Computed values

| formula | system | theory | remark | Fermi velocity relative to that of the undoped band, corrected for supercell zone folding |
|---|---|---|---|---|
| 3C-SiC:Te (F-43m, [Te] = 3.0×10²¹ cm⁻³, 6.25% of C sites) | periodic array of neutral dopants, at the undoped r2SCAN lattice, no spin-orbit coupling | HSE06 on r2SCAN geometries | not checked against measurements; the mass is rough, as the band is strongly mixed | 1.06 |